[optB88-vdW] TaNb4Ga3 (C2/c): mean density of states in a window of roughly ±0.4 eV centred on EF = 0.669 states/eV per atom